Calculated properties

Fm-3m Pt(111) on P6/mmm YSi2(11-20), fit 4 by r2SCAN+rVV10 → work of separation 3.84 J/m², shortest distance across 2.32 Å, contact potential 1.99 eV
SrFI on HfSSe by r2SCAN+rVV10 with HSE06 band edges → electron barrier from the lower sheet into the upper 3.00 eV
Ni (110) contact to tetragonal HfO2 (001), coincidence cell 2 by r2SCAN+rVV10 with HSE06 band edges (remark: this method failed a lab check: a barrier's change between two metals on one substrate) → electron barrier 1.40 eV, hole barrier 4.90 eV; vs lab value: Ni on HfO2: Schottky barrier for electrons 3.4 eV (ALD film on (100) Si, internal photoemission)
InSe (0001) (P63/mmc) with a RbLuS2 (0001) overlayer by r2SCAN+rVV10 with HSE06 band edges → valence offset (film less substrate) 1.34 eV, conduction offset (film less substrate) 3.45 eV
Ru7B3 (11-20) grown on LiC (101) by r2SCAN+rVV10 (remark: this method failed a lab check: work of separation) → work of separation 1.94 J/m²
SiTe (R3m) by r2SCAN+rVV10 → net magnetic moment 0.00 μB/atom
P63/mmc Re(10-11) on P2/c YTaO4(001) by r2SCAN+rVV10 (remark: this method failed a lab check: work of separation) → work of separation 1.90 J/m²
Ti (0001) grown on Ba4As2O (001) by r2SCAN+rVV10 → shortest distance across 2.62 Å, interface dipole 2.57 eV
NbAs (101) grown on Zn2SnO4 (010) [spinel (110)] by r2SCAN+rVV10 → shortest distance across 1.81 Å, interface dipole 0.0561 eV
P42/nmc ZrO2(100) on F-43m InSb(110) by r2SCAN+rVV10 with HSE06 band edges → valence offset (film less substrate) -3.53 eV, conduction offset (film less substrate) 2.08 eV
TlAgTe (001) with a Ca2Ge (100) overlayer, coincidence cell 2 by r2SCAN+rVV10 with HSE06 band edges → valence offset (film less substrate) 0.886 eV, conduction offset (film less substrate) 0.702 eV
CaZrO3 (010) grown on ZrSe3 (001) by r2SCAN+rVV10 → work of separation 0.426 J/m², shortest distance across 3.10 Å, interface dipole 0.376 eV
Au (100) grown on Cu2ZnSiTe4 (001) by r2SCAN+rVV10 → shortest distance across 2.63 Å, interface dipole 0.720 eV
In0.625Ga0.375As/In0.3125Ga0.6875As on InP(001) by HSE06 with spin–orbit coupling → electron barrier from the first layer into the second 0.0909 eV, hole barrier from the first layer into the second -0.0378 eV, calculated first layer's gap 0.536 eV, calculated second layer's gap 0.589 eV
Cu (111) contact to SrMg2Sb2 (10-11) by r2SCAN+rVV10 with HSE06 band edges (remark: this method failed a lab check: a barrier's change between two metals on one substrate) → electron barrier 0.440 eV, hole barrier 0.854 eV
Ba0.5Pb0.5SnO3/KTaO3 on BaTiO3(001) by a dielectric-dependent hybrid with spin–orbit coupling (remark: this method failed a lab check: barrier for electrons) → electron barrier from the first layer into the second 0.335 eV
InAs/InAs0.375P0.1875Sb0.4375 heterojunction on GaSb(001) by HSE06 with spin–orbit coupling → electron barrier from the first layer into the second 0.298 eV, hole barrier from the first layer into the second -0.363 eV, calculated first layer's gap 0.263 eV, calculated second layer's gap 0.198 eV
Ag(111) on AlF3(01−12) (rhombohedral trifluoride structure) by r2SCAN+rVV10 with HSE06 band edges → electron barrier 1.85 eV
YSe (100) contact to Cu2CdSnTe4 (001) by r2SCAN+rVV10 with HSE06 band edges (remark: this method failed a lab check: a barrier's change between two metals on one substrate) → electron barrier 0.401 eV, hole barrier 0.111 eV
ZnSnSb2 (110) with a GaSb (110) overlayer by r2SCAN+rVV10 with HSE06 band edges → valence offset (film less substrate) -0.0591 eV, conduction offset (film less substrate) 0.193 eV
Ir4Si5 (001) grown on CsN3 (112) by r2SCAN+rVV10 → shortest distance across 1.77 Å, interface dipole 2.45 eV
hexagonal GaInO3 (P63/mmc) by hybrid DFT (HSE06) → calculated band gap 3.28 eV; vs lab value: GaInO3 (β-Ga2O3 type, C2/m): band gap 3.3 eV (approximate)
GaSe (0001) (P63/mmc) grown on Rb2S (111) by r2SCAN+rVV10 → work of separation 0.177 J/m², shortest distance across 3.52 Å, interface dipole 0.836 eV
MnNi2 (010) (Immm) by DFT (r2SCAN) → surface energy 2.30 J/m2
CaIn2P2 (0001) with a Cu2ZnSiS4 (010) overlayer by r2SCAN+rVV10 with HSE06 band edges → valence offset (film less substrate) -1.30 eV, conduction offset (film less substrate) 0.254 eV
Mg2Si (111) with a SrGeTeO6 (11-22) overlayer by r2SCAN+rVV10 with HSE06 band edges → valence offset (film less substrate) -3.86 eV, conduction offset (film less substrate) 0.846 eV
hexagonal C (0001) grown on MgCN2 (01-12) by r2SCAN+rVV10 (remark: this method failed a lab check: work of separation) → work of separation 0.312 J/m²
TiO2 (100) (P42/mnm) grown on AlTaO4 (010) by r2SCAN+rVV10 → work of separation 1.02 J/m², shortest distance across 1.78 Å, interface dipole 0.773 eV
Ag (111)/1L PdSe2 contact by r2SCAN+rVV10 with HSE06 band edges (remark: this method failed a lab check: a barrier's change between two contacts, against spectra) → electron barrier 0.755 eV, hole barrier 1.49 eV
Tl contact on Ge (001) by r2SCAN with HSE06 band edges → electron barrier 0.707 eV, hole barrier -0.0543 eV
Ti6AlSn (P21/m), no spin by DFT (r2SCAN) → volume 17.2 Å³/atom
P42/mnm CoGa3(001) on I-42m Cu2CdGeTe4(001) by r2SCAN+rVV10 with HSE06 band edges (remark: this method failed a lab check: a barrier's change between two metals on one substrate) → electron barrier 0.348 eV, hole barrier 0.177 eV